Calculated properties

formula  symmetry  theory  remark  result
NiGeO2  No. 129  PBEsol+DMFT  -  calculated band-gap energy 1.95 eV
Ca5BaO6  No. 12  MACE-MPA-0 (machine-learned potential)  -  Hill shear modulus 60.68 GPa; VRH Young's modulus 149.6 GPa; Poisson's ratio (Voigt–Reuss–Hill average) 0.232; longitudinal wave velocity of the polycrystalline aggregate 6.694 km/s; vt (polycrystal) 3.952 km/s; elastic-constant Debye temperature TD 523.5 K
Ni7Ir  No. 225  optB88-vdW  -  net spin moment 0.49 μB/atom
Al4Ga2AsSb5  No. 156  r²SCAN  -  C13 28.93 GPa; C33 116.8 GPa; C44 30.84 GPa; Poisson's ratio (Voigt–Reuss–Hill average) 0.250; calculated Vickers hardness (empirical relation) 5.237 GPa; longitudinal wave velocity of the polycrystalline aggregate 4.771 km/s
Cu3IrIn8  Pm-3m  HISS  -  calculated band-gap energy 0.00 eV
BiHgBaNa  No. 216  MS2  -  calculated minimum direct band gap 0.740 eV
MoNbB2  No. 38  r²SCAN  -  heat of formation -0.69 eV atom⁻¹
Cu5Ag  No. 189  MS2  doubtful: it includes the strain energy of another functional's geometry  heat of formation 0.08 eV atom⁻¹